YSbO2S (space group No. 11); r²SCAN; elastic tensor component C46 -19.7 GPa